Calculated properties

MgSn(BO3)2 in R-3, Mg on Sn's site by r2SCAN with HSE06 band edges (remark: further charges may be stable) -> unpaired electrons (charge -1) 1, unpaired electrons (charge -2) 0.00
Rh$_{2}$BaGe$_{4}$S$_{6}$ in Pbca, rhodium vacancy defect by r2SCAN with HSE06 band edges -> unpaired electrons (charge +1) 0.00, unpaired electrons (charge 0) 1, unpaired electrons (charge -2) 1, unpaired electrons (charge -3) 0.00
MoO$_{3}$ in Pna2$_{1}$, oxygen-site chlorine, Wyckoff position 4a (0.25, 0.27, 0.04) by r2SCAN with HSE06 band edges (remark: further charges may be stable) -> unpaired electrons (charge +1) 0.00, unpaired electrons (charge 0) 1
LiBaAs in P-6m2, Fe on Li's site by r2SCAN+rVV10 with HSE06 band edges -> unpaired electrons (charge +1) 4, unpaired electrons (charge 0) 3